First-principles data

Q: What does r2SCAN give for SnMo6S8 (P2/m) (remark: the magnetic order is undecided)?
A: The largest atomic moment is 0.22 μB, the magnetisation is 0.00 T, the size of the spin polarisation at Fermi level is 5 % and the lead of parallel spins over the best other order is 0.0 meV per magnetic atom.

Q: What does r2SCAN+rVV10 give for In3La (Pm-3m)?
A: The formation energy is -0.60 eV per atom.
In experiments on In3La (Pm-3m), the formation enthalpy is -49.94 kcal/mol (AuCu3 type, 298 K, DTA).

Q: What does r2SCAN give for the (110) facet of SnHfRh2 (Fm-3m) (remark: on (110), nearest to Hf and Rh)?
A: The energy of CH4's fragments side by side in r2SCAN is -0.02 eV.

Task: estimate the DD-r2SCANH with spin-orbit coupling result for 2H-CuInO2 (P63/mmc).
Answer: computed band gap 2.27 eV

Task: estimate the r2SCAN+rVV10 result for BaCu2SeS (I4mm).
Answer: formation energy -1.08 eV per atom

Task: estimate the VASP (PBEsol with hybrid band edges) result for BP:Be ([Be] = 10^18.8 cm⁻³, growth temperature 1100 °C, anion share 0.24).
Answer: log10 of the holes per cm³ 18.52, acceptor level 0.0792 eV, log10 of the solubility per cm³ 19.09 and supersaturation -0.159 eV

Task: estimate the r2SCAN result for the (001) facet of Ga8Ir3Ho3 (Immm).
Answer: work function 4.04 eV

Task: estimate the VASP (PBEsol) result for silicon doped with boron to 1×10¹⁵ cm⁻³ under a strain of +0.35%.
Answer: binding energy 35.6 meV, rms radius 2.98 nm and freeze-out temperature 68.9 K

Q: What does r2SCAN+rVV10 give for ZnNiSb2F16 (P-1)?
A: The magnetic moment is 0.00 μB per atom.

Q: What does PBE barriers and bonds in kinetic Monte Carlo give for Cu/Pd(100) (ε = −2%, T = 405 K, F = 0.02 ML/s)?
A: The log10 of the islands per cm² is 12.11 and the seed left bare at 1 ML is 0.360 %.

Q: What does PBE give for the (110) facet of L21 InPd2Y?
A: The surface energy is 0.98 J/m².

Task: estimate the r2SCAN+rVV10 result for the (001) facet of GaTlSi3As4 (C2/m).
Answer: semilocal ionisation energy 3.44 eV and semilocal electron affinity 2.90 eV

Task: estimate the r2SCAN+rVV10 result for AlLiSi (F-43m).
Answer: density 2.00 g/cm³, energy above competing phases -96 meV/atom and cohesive energy 3.64 eV/atom

Task: estimate the r2SCAN result for CsInSe2O6 (R-3m).
Answer: formation energy -1.38 eV per atom

Task: estimate the the study of doping limits (r2SCAN, against HSE06's band edges) result for Ca2H2Te (P-3m1).
Answer: p-type doping limit above the valence-band top 1.61 eV, n-type doping limit below the conduction-band bottom -0.26 eV and higher doping limit 1.61 eV

Task: estimate the a learned potential, harmonic, on a structure that the potential relaxed and DFT didn't result for Hf5Ge3Si (P6_3/mcm).
Answer: lowest optical phonon at Γ (negative if imaginary) by a learned potential 59 cm⁻¹, highest phonon at Γ without the LO shift by a learned potential 398 cm⁻¹, lowest phonon among the waves that double the cell (negative if imaginary) by a learned potential 44 cm⁻¹, most imaginary phonon (negative, or 0 if there is none) by a learned potential 0 cm⁻¹, top of the phonon spectrum by a learned potential 398 cm⁻¹ and mean phonon frequency by a learned potential 166 cm⁻¹

Q: What does r2SCAN+rVV10 give for Hg2Rb3Cl7 (I4/mmm)?
A: The density is 4.13 g/cm³ and the cohesive energy is 2.68 eV/atom.

Task: estimate the PBE result for the (001) facet of Ag4Ba5Ge4 (Immm).
Answer: work function 1.95 eV

Task: estimate the r2SCAN result for SnNi2Co2Y4 (Immm).
Answer: formation energy -0.35 eV per atom

Q: What does r2SCAN give for PrPdP (P63/mmc) (remark: 4f moments left out)?
A: The magnetic moment is 0.00 μB per atom.

Task: estimate the HSE06 result for ZrNa2S3 (C2/m).
Answer: computed band gap 2.68 eV

Q: What does the study of a defect (r2SCAN+rVV10, against HSE06's band edges) give for the point defect H_{i} in CuLi2I3 (Imm2)?
A: The defect's formation energy in mid-gap, under the growth that favours it is 1.23 eV.

Q: What does r2SCAN give for Hf2CsN3 (P-3m1)?
A: The share of the equilibrium shape on its main form of face is 65 %, the elongation of the equilibrium shape is 1 and the sphericity of the equilibrium shape is 0.57.

Task: estimate the r2SCAN+rVV10 result for WSiAs (C2/m).
Answer: formation energy -0.10 eV per atom